DFT results

Formula; Space group; System; Functional; Result; lab value
rocksalt AgBr; Fm-3m; -; HSE03; calculated Eg^dir 3.559 eV; AgBr (phase not stated): smallest direct gap = 4.44 eV (4.2 K, exciton peak plus binding energy, optical absorption)
YInSi2O7; C2; -; HSE06 hybrid DFT; calculated energy band gap 5.2 eV; -
Ba2LaTaO6; R-3; at 16 GPa; GW (G₀W₀@PBE); calculated energy band gap 5.1 eV; -
half-Heusler MnCoTe; -; -; DFT (PBEsol); "density of states N(E) averaged over approximately EF ± 0.2 eV 0.408 states/eV per atom; Fermi velocity averaged over the Fermi surface 4.710 10⁵ m/s; spin polarisation near the Fermi level 100 %; maximum local spin moment 3.432 Bohr magnetons"; -